{"formula": "D03 Fe3Ga", "case": "Ni incorporated on the Ga sublattice (Ni_Ga), 1 out of 8", "xc": "DFT-LDA", "remark": "doubtful: it includes the strain energy of another functional's geometry", "substitution energy [eV]": 1.30}